Computed values

| compound | space group | experimental value | functional | remark | formation energy per atom [eV/atom] |
|---|---|---|---|---|---|
| tetragonal Co₂TaSi₂ | I4/mmm, #139 | - | PET-OMat-S (machine-learned potential) | - | -0.5 |
| tetragonal U₂NBiS₂ | P4̄m2, #115 | - | DFT-PBEsol | - | -0.6 |
| triclinic C₆H₂₈N₆S₆Sn₂ | P1̄, #2 | - | mBEEF | doubtful: it includes the strain energy of another functional's geometry | -0.3 |
| tetragonal MgY₃Ga₂ | P4/mmm, #123 | - | vdW-DF-cx | - | -0.5 |
| rhombohedral Pb₄ZnS₂Se₃ | R3̄m, #166 | - | DFT-PBEsol | - | -0.5 |
| MgHf3C | Pm-3m | - | MS-PBEl | - | -0.3 |
| Au8Zn2Mg | C2/m | - | DFT-r2SCAN | - | -0.2 |
| orthorhombic Nb₂WCo₄Ni | Pmmm, #47 | - | PET-OMat-S (machine-learned potential) | - | -0.1 |
| trigonal GeSi₁₁ | P31m, #157 | - | PET-OMAD-S (machine-learned potential) | - | 0.0 |
| cubic Cu₃AsSe₄ | P4̄3m, #215 | Cu3AsSe4 (I-42m): formation enthalpy -157.2 kJ/mol (298 K, EMF) | DFT-r2SCAN | - | -0.2 |
| ZrTiFe2Ir2Ga2 | I222 | - | PET-OMat-S (machine-learned potential) | - | -0.5 |
| NaAgSe | Cmme | - | SevenNet-0 (machine-learned potential) | doubtful: it relaxed to a cell whose proportions differ from the given one's by over 8% | -0.6 |
| orthorhombic Ba₃Zn₂Ge₂ | Immm, #71 | - | DFT (LDA) | - | -0.5 |
| AgInSn | F-43m | - | PET-OMat-S (machine-learned potential) | - | 0.0 |
| monoclinic Cs₄BiPO₅ | Cm, #8 | - | DFT-PBEsol | - | -1.7 |
| orthorhombic CaCd₂SSe₂ | Imm2, #44 | - | DFT-r2SCAN | - | -1.2 |